B2PAs (P-4m2, #115) by r²SCAN → heat of formation -0.28 eV per atom
Fe3CoNi2 (Pmmm, #47) by optPBE-vdW → heat of formation -0.02 eV per atom
bismuth telluride (Pnma, #62) by optB86b-vdW (remark: doubtful: it includes the strain energy of another functional's geometry) → heat of formation -0.18 eV per atom [experiment: Bi2Te3 (hexagonal, R-3m): formation enthalpy -78.7 kJ/mol (298 K)]
Ti4CuAl3 (P3m1, #156) by HSE → heat of formation -0.10 eV per atom
ScMoSnN (P6_3mc, #186) by r²SCAN → heat of formation -0.78 eV per atom
Mg2NiCu3 (R-3m, #166) by LDA → heat of formation -0.17 eV per atom
ZrFe5 (F-43m, #216) by MACE-MPA-0 (machine-learned potential) → heat of formation -0.11 eV per atom
HgIn4P4Se (R3m) by GAM → heat of formation -0.07 eV per atom